Computed values

## gaseous B(OMe)2, name: dimethoxoboron
ωB97M-V//ωB97X-D3(BJ) results
B 2s AO contribution to the ionized MO (vertical ionization): 35 %
B 2p AO contribution to the ionized MO (vertical ionization): 32 %
O 2p AO contribution to the ionized MO (vertical ionization): 21 %
contribution from outside the free atoms' occupied shells to the orbital emptied by vertical ionisation: 10 %
√⟨r²⟩ of the orbital emptied upon vertical ionization: 1.4 Å

## gaseous B(vinyl), name: vinylboron
ωB97M-V//ωB97X-D3(BJ) results
B 2s AO contribution to the ionized MO (vertical ionization): 44 %
B 2p AO contribution to the ionized MO (vertical ionization): 38 %
C 2p AO contribution to the ionized MO (vertical ionization): 7 %
contribution from outside the free atoms' occupied shells to the orbital emptied by vertical ionisation: 5 %
√⟨r²⟩ of the orbital emptied upon vertical ionization: 1.4 Å